Calculated properties

crystal & symmetry & case & functional & remark & result \\
\hline
Cd2Sb2O7 & C2/m & - & PBE & without LO-TO splitting & ω_max(Γ) 791 cm⁻¹ \\
In2PBr & P-6m2 & in the unit cell of In2PCl & HSE06@PBE & - & computed VBM–CBM gap 0.69 eV \\
Hf2Si2SeS & P4mm & - & rev-vdW-DF2 & - & cell volume per atom 17.3 Å3/atom \\
Pb4SnSe5 & I4/mmm & +0.8% uniaxial strain along [001] & PET-OMAD-S (machine-learned potential) & - & cell volume per atom 28.2 Å3/atom \\
Ge2P2Te & - & sheet, +1.2% biaxial strain in its plane & PBEsol & - & strain energy per atom 3.169 meV per atom; average in-plane stress (tensile positive) 1.925 N/m \\
Al2AsSb & P3m1 & - & PBE & - & m_h* (harmonic average over directions) 0.253 m_0 \\
RbCaBr2I & Pmma & uniaxial [001] strain of -1.2% & HSE06@PBE & - & computed minimum direct band gap 4.469 eV \\
Pb3Zr3In2N2 & P-4m2 & - & PBEsol & - & calculated density 8.568 g/cm3; ⟨d_NN⟩ 2.477 Å; lattice parameter a 4.242 Å; c 12.42 Å; average Pb-site bond length (2 nearest neighbors) 2.722 Å \\